Calculated properties

According to vdW-DF-cx, anatase-type SnO2 (I41/amd) (remark: doubtful: it includes the strain energy of another functional's geometry) has an energy difference ΔE with respect to the Pbcn phase of 83.98 meV per atom.